Computed values

At the r²SCAN level, trigonal LiIrTeO6 (P-31c) shows a 2p orbital population per O atom (occupied states) of 4.9 and an EF-referenced center of mass of the occupied O 2p partial DOS of -3.98 eV.
At the r2SCAN+U+rVV10 level, triclinic CeAg2CuCl8 (P-1) shows a 4d orbital population per Ag atom (occupied states) of 9.8, a barycentre of the filled part of the Ag 4d band referenced to the valence band edge Ev of -2.01 eV, a 5d orbital population per Ce atom (occupied states) of 1.9, a 4f orbital population per Ce atom (occupied states) of 1.0, a barycentre of the filled part of the Ce 4f band referenced to the valence band edge Ev of -1.62 eV and a 3d orbital population per Cu atom (occupied states) of 9.4.
At the r2SCAN+U+rVV10 level, trigonal Cs2LiVCl6 (P-3m1) shows a 5p orbital population per Cs atom (occupied states) of 6.0, a barycentre of the filled part of the Cs 5p band referenced to the valence band edge Ev of -6.63 eV, a 3d orbital population per V atom (occupied states) of 3.4, a barycentre of the filled part of the V 3d band referenced to the valence band edge Ev of -1.78 eV, a 3p orbital population per Cl atom (occupied states) of 5.6 and a barycentre of the filled part of the Cl 3p band referenced to the valence band edge Ev of -2.14 eV.
According to r²SCAN, tetragonal Sc5Al3 (I4/mmm) has a 3d orbital population per Sc atom (occupied states) of 1.9, an EF-referenced center of mass of the occupied Sc 3d partial DOS of -1.29 eV, a 3p orbital population per Al atom (occupied states) of 2.6 and an EF-referenced center of mass of the occupied Al 3p partial DOS of -2.14 eV.
According to r²SCAN, hexagonal La3ZnGa3Ge2 (P-62m) has a 5d orbital population per La atom (occupied states) of 2.3, an EF-referenced center of mass of the occupied La 5d partial DOS of -2.42 eV, a 4f orbital population per La atom (occupied states) of 0.2, an EF-referenced center of mass of the occupied La 4f partial DOS of -1.65 eV, a 3d orbital population per Zn atom (occupied states) of 9.9 and an EF-referenced center of mass of the occupied Zn 3d partial DOS of -7.79 eV.
At the r²SCAN level, CrPt12Sn3 (P4/mmm) shows a 3d orbital population per Cr atom (occupied states) of 4.9, an EF-referenced center of mass of the occupied Cr 3d partial DOS of -1.94 eV, a 5d orbital population per Pt atom (occupied states) of 9.0, an EF-referenced center of mass of the occupied Pt 5d partial DOS of -3.48 eV, a 5s orbital population per Sn atom (occupied states) of 1.4 and an EF-referenced center of mass of the occupied Sn 5s partial DOS of -8.28 eV.
At the r²SCAN level, orthorhombic Y7Au2S2 (Imm2) shows a 4d orbital population per Y atom (occupied states) of 2.1, an EF-referenced center of mass of the occupied Y 4d partial DOS of -2.01 eV, a 5d orbital population per Au atom (occupied states) of 9.5, an EF-referenced center of mass of the occupied Au 5d partial DOS of -5.25 eV, a 3p orbital population per S atom (occupied states) of 4.7 and an EF-referenced center of mass of the occupied S 3p partial DOS of -5.04 eV.
At the r²SCAN level, Sr2RhC2 (P-3m1) shows a 4d orbital population per Rh atom (occupied states) of 8.6, an EF-referenced center of mass of the occupied Rh 4d partial DOS of -2.69 eV, a 2p orbital population per C atom (occupied states) of 3.4 and an EF-referenced center of mass of the occupied C 2p partial DOS of -5.38 eV.